CeAuSn (P63mc) was studied in r2SCAN, where its crystal density equals 9.92 g/cc, its energy relative to competing phases equals -129 meV per atom and its cohesive energy equals 4.45 eV per atom.
Within r2SCAN+rVV10, RaSiO2S (P212121) is found to have a crystal density of 4.96 g/cc, an energy relative to competing phases of 27 meV per atom and a cohesive energy of 5.78 eV per atom.
Within r2SCAN, Be3Co (I4/mmm) is found to have a crystal density of 4.29 g/cc, an energy relative to competing phases of 37 meV per atom, a cohesive energy of 4.22 eV per atom and a N(EF) of 0.25 per eV per atom.
Si2O3F2 (Fdd2) was studied in r2SCAN, where its crystal density equals 2.25 g/cc, its energy relative to competing phases equals 11 meV per atom and its cohesive energy equals 5.95 eV per atom.
TlTe2 (P-3m1) was studied in r2SCAN+rVV10, where its crystal density equals 8.15 g/cc, its energy relative to competing phases equals 174 meV per atom, its cohesive energy equals 2.47 eV per atom and its N(EF) equals 0.59 per eV per atom.
Within r2SCAN, Ti3GaB2 (Pmmm) is found to have a crystal density of 5.31 g/cc, an energy relative to competing phases of 57 meV per atom, a cohesive energy of 5.62 eV per atom and a N(EF) of 0.36 per eV per atom.
Sr2RaCl6 (Immm) was studied in r2SCAN+rVV10, where its crystal density equals 3.75 g/cc, its energy relative to competing phases equals 27 meV per atom and its cohesive energy equals 4.41 eV per atom.
MoNbF8 (Cmmm) was studied in r2SCAN, where its crystal density equals 4.47 g/cc and its cohesive energy equals 4.83 eV per atom.
BiHgNa2 (P4/mmm) was studied in r2SCAN, where its crystal density equals 7.25 g/cc, its energy relative to competing phases equals 86 meV per atom, its cohesive energy equals 1.51 eV per atom and its N(EF) equals 0.35 per eV per atom.
HfGa2S4 (P3m1) was studied in r2SCAN+rVV10, where its crystal density equals 4.78 g/cc, its energy relative to competing phases equals 4 meV per atom and its cohesive energy equals 4.79 eV per atom.
Within r2SCAN+rVV10, CdSi4P4Cl2 (P-3m1) is found to have a crystal density of 2.93 g/cc, an energy relative to competing phases of 25 meV per atom and a cohesive energy of 3.89 eV per atom.
Ti6BiSb (Pm-3) was studied in PBE, where its crystal density equals 7.03 g/cc, its energy relative to competing phases equals 3 meV per atom, its cohesive energy equals 4.86 eV per atom and its N(EF) equals 1.92 per eV per atom.